Computed values

Q: What does rev-vdW-DF2 give for CH3CH(CH3)NC(CH3)NC(CH2)CH3_ads on copper (111) (remark: this method missed its lab check)?
A: The E_form (ref. CH4(g), NH3(g), H2(g)) is 6.91 eV.

Q: What does PBE0-D3(BJ)/SMD//B3LYP-D4 give for the aqueous reaction H3PO4 + Ti(OH)3(OTiF(OH)2) → TiF(OH)2(OP(O)(OH)2) + Ti(OH)4 (purely implicit solvation in pure water, undissociated molecules at 1 M) (remark: checked against only a few measurements)?
A: The free energy of reaction ΔG_r (T = 25 °C) is 3.6 kJ mol⁻¹.

Q: What does r²SCAN+rVV10 give for Ni_2 on ML 1T-HfS2 (lowest in energy among the heaped or upright isomers)?
A: The d_min(Ni-Ni) in the cluster is 2.20 Å, the shortest distance to a surface S atom is 2.23 Å, the net atomic charge summed over the cluster, Bader method is 0.28 e, the net spin magnetization of the cluster by Hirshfeld partitioning is 2.1 μ_B and the adhesion energy from a single-point free-cluster reference at the supported geometry (positive if bound) is 2.88 eV.

Task: estimate the PBE0-D3(BJ)/SMD//B3LYP-D4 with no outer waters and a literature proton hydration energy result for the aqueous half-reaction [Fe(CN)2(H2O)4]⁺ + e⁻ ⇌ [Fe(CN)2(H2O)4] (ligand, in any protonation state: cyanide) (remark: the same calculation in ωB97M-V/SMD missed its lab check; the method's mean absolute error on like measurements is 0.38 V).
Answer: standard redox potential (vs. SHE) 1.17 V

Task: estimate the HSE result for a substitutional Mo dopant in cubic C in Fd-3m (q = -1, spin S = 1/2) (remark: rough, as its electronic state depends on the k-points; the force constants are rough).
Answer: on-site IFC of Mo (softest axis) 41.7 eV/Å², intermediate principal on-site spring constant k_mid of molybdenum 42.0 eV/Å² and on-site force constant of Mo along the stiffest direction 43.2 eV/Å²

Task: estimate the r²SCAN result for an O vacancy in a stack of monoclinic HfO2(001) between TaN(001) electrodes (6.2 Å from the electrode's outer plane at interface 2, in the monoclinic HfO2, at a site bonded to 3 Hf, 7.5×10¹³ per cm²) (remark: one site in one model; unstable Bader basins).
Answer: number of electrons donated to the metal gate by the defect, Bader partitioning 0.00

Task: estimate the r²SCAN + T-matrix and Boltzmann transport result for a Ta dopant on a Ga site in rhombohedral ZnInGaO4 (zinc indium gallium oxide) in R3m (ordered approximant, net defect charge +2 e, 1×10²⁶ defects/m³, e-ph scattering omitted) (remark: this method missed its lab check on dopants that give free carriers; the defect's scattering is probably a little low; the real, disordered material conducts heat much less well).
Answer: mean inverse phonon lifetime at 0.5 THz from defect-induced force-constant changes alone 0.0097 ns⁻¹, mean inverse phonon lifetime at 1 THz from defect-induced force-constant changes alone 0.15 ns⁻¹, mean inverse phonon lifetime at 1.5 THz from defect-induced force-constant changes alone 0.74 ns⁻¹, mean inverse phonon lifetime at 2 THz from defect-induced force-constant changes alone 2.7 ns⁻¹, mean inverse phonon lifetime at 3 THz from defect-induced force-constant changes alone 45 ns⁻¹ and mean inverse phonon lifetime at 4 THz from defect-induced force-constant changes alone 54 ns⁻¹

Task: estimate the LAK on r²SCAN geometries result for an O atom (bonded to 4 Zn; 3.78 Å from the defect) at an O vacancy holding two H (charge +2; as one H on metal and a hydroxyl; the missing O was bonded to 3 In; nearest metals In at 2.1 Å, In at 2.2 Å, In at 2.9 Å, Zn at 3.5 Å and In at 3.6 Å) in amorphous indium-zinc oxide (1:5 In:Zn) (remark: such values missed their lab check; a learned potential made the glass).
Answer: C_Q (e²qQ/h) of ¹⁷O 1.67 MHz

Q: What does r²SCAN-D4//PBE0-D3(BJ) give for the gas-phase reaction Mn(MeCp)(CO)3 + NH3 → Mn(NH2)(CO)3 + MeCpH (remark: not checked against measurements; the saddle lies below the separated products; the barrier from the reactants' complex may be much higher)?
A: The ΔH‡ (298 K), one step, relative to separated reactants is 207.5 kJ mol⁻¹.

Task: estimate the HSE06 on r²SCAN+rVV10 geometries result for a free-standing (110) slab of tetragonal (P42/nmc) Hf0.5Zr0.5O2 with 6 cation layers (indexed with a = 3.6 Å, b = 3.6 Å, c = 5.2 Å, Hf and Zr on alternating planes, each surface with 2 NH in place of O per 26 Å²) (remark: not checked against measurements; it may have no barrier to the lower form; only metastable).
Answer: surface energy σ (mean of both faces, relative to the crystal and free NH3 and H2O at 0 K) 2.79 J m⁻², total energy referenced to the monoclinic (P21/c) bulk crystal and isolated NH3 and H2O at T = 0 K 885.3 meV per cation and energy per O-to-NH exchange on the clean film by reaction with NH3 and loss of H2O (products minus reactants) 0.799 eV

Task: estimate the HSE06 on r²SCAN geometries result for Si (Fd-3m) with As on 1.85% of the Si sites (9.2×10²⁰ cm⁻³) (periodic array of neutral dopants, at the undoped r2SCAN lattice, no spin-orbit coupling) (remark: this method missed its lab check).
Answer: optical mass for the same number of electrons added to the frozen bands of the undoped host 0.355 m_0 and bare plasma energy for the same number of electrons in the rigid bands of the undoped host 1.89 eV

Q: What does r²SCAN+rVV10 give for the reaction Ru(EtCp)* + H2 → RuH* + EtCpH on amorphous Si3N4 with 4.3 NH2 and 4.3 NH per nm², carrying the product of N-H* + Ru(EtCp)(dmpd) → N-Ru(EtCp)* + Hdmpd (1.16 nm² cell) (remark: not checked against measurements; a lower path may exist; its edge-sharing tetrahedra may be unusually reactive; one patch of a glass that a learned potential made; the precursor's own reaction is doubtful; the reference surface relaxed to a lower form; the slab has a lower form; the surface rearranged as it relaxed)?
A: The transition-state level, with the zero of energy at the separated reactants is 0.62 eV.